We ran PBEsol on PtTe (No. 166) (remark: without dispersion, so weakly bound layers or chains may lie too far apart) and found that its lattice constant a (hexagonal axes) is 3.962 Å and its lattice constant c (hexagonal axes) is 19.864 Å.

We ran HSE06 on polar orthorhombic Hf0.5Zr0.5O2 (space group 29) with a cation-site Ti fraction of 9.38% (0 GPa, Zr15Hf14Ti3O64 quasirandom supercell, single configuration) (remark: not checked against measurements) and found that its lattice constant a is 5.276 Å, its lattice constant b is 5.014 Å and its lattice constant c is 5.058 Å.

We ran RPBE on LuNi4B (No. 191) and found that its lattice constant a is 4.9858 Å and its lattice constant c is 6.9951 Å. When it is measured, a = 4.934, c = 6.918 Å (298 K).

When a perovskite cell of 8 CaTiO3 units with co-substitution of 1 Ti by Nb and 1 O by N (minimum-energy configuration among those sampled, fully optimized, P1 symmetry, a ≤ b ≤ c in pseudocubic notation) is calculated with LDA (remark: not checked against measurements), the lattice constant a is 3.770 Å, the lattice constant b is 3.783 Å, the lattice constant c is 3.802 Å, the volume per formula unit is 54.21 Å³, the mean bond angle at the anions that join octahedra is 152.4 degrees and the largest deviation of a cell angle from 90° is 1.3 degrees.

We ran r2SCAN+rVV10 on dysprosium-doped AlN, hexagonal BN-like polymorph with planarity enforced, 4.17% cation-site doping (0 GPa, Al46Dy2N48 quasirandom supercell, single configuration) (remark: not checked against measurements) and found that its lattice constant a is 3.319 Å and its lattice constant c is 4.194 Å.

We ran PBEsol on La,Ce-codoped polar orthorhombic (Pca2_1) Hf0.5Zr0.5O2 with La on 6.25% and Ce on 3.12% of the cation sites and compensating vacancies on 1.56% of the O sites (0 GPa, Zr15Hf14La2CeO63 quasirandom supercell, single configuration) (remark: not checked against measurements) and found that its lattice constant a is 5.273 Å, its lattice constant b is 5.073 Å and its lattice constant c is 5.124 Å.

We ran r2SCAN on HfO2, polar orthorhombic phase (Pca21) ((011)-oriented film, -1% biaxial strain) (remark: not checked against measurements) and found that its lattice constant a is 5.194 Å, its lattice constant b is 5.030 Å and its lattice constant c is 5.052 Å.

We ran RPBE on AgAuZn2 (No. 225) and found that its lattice constant a is 6.4413 Å. In the lab, AgAuZn2 (Fm-3m) shows a = 6.296 Å (L2_1 Cu2MnAl type, slow cooled to room temperature).

We ran PBEsol on (In, Ta) co-doped rutile TiO2 with 1 In and 1 Ta on Ti sites in 8 formula units (most stable of the configurations tested, unstressed P1 structure, axes as in ideal rutile with a ≤ b) (remark: not checked against measurements; functionals give different space groups) and found that its lattice constant a is 4.665 Å, its lattice constant b is 4.666 Å, its lattice constant c is 2.998 Å, its volume per formula unit is 32.63 Å³ and its largest deviation of a cell angle from 90° is 0.7 degrees.

We ran LDA on 12.5% Ce-substituted polar orthorhombic HfO2 (space group Pca21), clustered dopant configuration (Hf28Ce4O64 supercell, cell shape and volume relaxed to zero stress) and found that its lattice constant a is 5.215 Å, its lattice constant b is 5.034 Å and its lattice constant c is 5.060 Å.

We ran LDA on GaN constrained to the flat-layered hexagonal structure with Sc (50% of total cations) segregated to every second cation layer along [0001] (Ga24Sc24N48 supercell, cell shape and volume relaxed to zero stress) and found that its lattice constant a is 3.504 Å and its lattice constant c is 4.429 Å.

We ran LDA on polar orthorhombic (Pca21) ZrO2 with Ge on 6.25% of the cation sites and uncompensated vacancies on 1.56% of the O sites (stress-free, one quasi-random Zr30Ge2O63 cell) (remark: not checked against measurements) and found that its lattice constant a is 5.223 Å, its lattice constant b is 5.004 Å and its lattice constant c is 5.035 Å.

When the 8-formula-unit anatase TiO2 cell containing 1 Al_Ti and 1 Cl_O (space group P1, fully optimized lattice, most stable atomic arrangement found, axes referred to ideal anatase with a ≤ b) is calculated with r2SCAN+rVV10 (remark: not checked against measurements), the lattice constant a is 3.742 Å, the lattice constant b is 3.907 Å, the lattice constant c is 9.462 Å, the volume per formula unit is 34.58 Å³ and the largest deviation of a cell angle from 90° is 0.3 degrees.

We ran LDA on wurtzite AlN with Mg on 16.7% of the cation sites and Zr on 16.7% of the cation sites ((0001) film at +3% biaxial strain, one quasi-random Al32Mg8Zr8N48 cell) (remark: not checked against measurements) and found that its lattice constant a is 3.323 Å and its lattice constant c is 4.776 Å.

When hexagonal wurtzite AlN containing indium on 25% of cation sites, arranged as whole columns along [0001] (Al36In12N48 supercell, cell shape and volume relaxed to zero stress) is calculated with r2SCAN (remark: not checked against measurements), the lattice constant a is 3.214 Å and the lattice constant c is 5.162 Å.

When lutetium-doped AlN, hexagonal BN-like polymorph with planarity enforced, 8.33% cation-site doping (film constrained in plane to the (0001) net of the wurtzite phase, equibiaxial strain +1%, alloy modeled by one Al44Lu4N48 SQS) is calculated with PBEsol (remark: not checked against measurements), the lattice constant a is 3.196 Å and the lattice constant c is 4.417 Å.

When zincblende Al0.67Sc0.33N with 12.5% Y cation substitution (0 GPa, Al26Sc16Y6N48 quasirandom supercell, single configuration) is calculated with PBEsol (remark: not checked against measurements), the lattice constant a is 4.635 Å.

We ran PBEsol on TaPd (P4/nmm) and found that its lattice constant a is 3.279 Å and its lattice constant c is 5.996 Å.

When wurtzite AlN with substitutional Zn on 6.25% of cations, charge-compensated by N vacancies on 2.08% of the N sublattice (0 GPa, Al45Zn3N47 quasirandom supercell, single configuration) is calculated with r2SCAN (remark: not checked against measurements), the lattice constant a is 3.125 Å and the lattice constant c is 5.001 Å.

We ran LDA on CaTiO3 in its perovskite form (film with -3% biaxial strain in the (001) plane, Pm symmetry, pseudocubic frame with a ≤ b) (remark: not checked against measurements) and found that its lattice constant a is 3.654 Å, its lattice constant b is 3.654 Å, its lattice constant c is 3.885 Å, its volume per formula unit is 51.85 Å³, its mean bond angle at the anions that join octahedra is 151.4 degrees and its largest deviation of a cell angle from 90° is 1.1 degrees.

We ran r2SCAN+rVV10 on zinc blende Al0.67Sc0.33N with Hf on 12.5% of the cation sites and compensating vacancies on 4.17% of the cation sites (stress-free, one quasi-random Al24Sc16Hf6N48 cell) (remark: not checked against measurements) and found that its lattice constant a is 4.620 Å.

When polar orthorhombic (Pca21) HfO2 with Gd on 6.25% of the cation sites and compensating vacancies on 1.56% of the O sites ((001) film at +1% biaxial strain, one quasi-random Hf30Gd2O63 cell) is calculated with r2SCAN+rVV10 (remark: not checked against measurements), the lattice constant a is 5.303 Å, the lattice constant b is 5.087 Å and the lattice constant c is 5.046 Å.

When ZrO2 (polar orthorhombic, No. 29) doped with Mg and Nb on 3.12% and 6.25% of the cation sites respectively (0 GPa, Zr29Nb2MgO64 quasirandom supercell, single configuration) is calculated with LDA (remark: not checked against measurements), the lattice constant a is 5.203 Å, the lattice constant b is 4.999 Å and the lattice constant c is 5.020 Å.

We ran r2SCAN on wurtzite GaN with 33.3% In on the cation sublattice ((0001)-oriented film at -2% biaxial strain, single Ga32In16N48 special quasirandom structure) (remark: not checked against measurements) and found that its lattice constant a is 3.238 Å and its lattice constant c is 5.425 Å.